r²SCAN+rVV10 predicts that YSi2 (P6/mmm) (+3.6% uniaxial strain along [1-100]) has a calculated band gap of 0.00 eV. In the lab, unstrained YSi2 (phase not stated) shows a band gap of 0 eV (metallic, no gap).